Computed values

According to DFT-HSE06, Hg6S2TeSe3 (P1) (remark: doubtful: it includes the strain energy of another functional's geometry) has an enthalpy of mixing ΔH_mix from the Cmc21 end members Hg3SSe2 and Hg3STe2 of 3.447 meV/atom.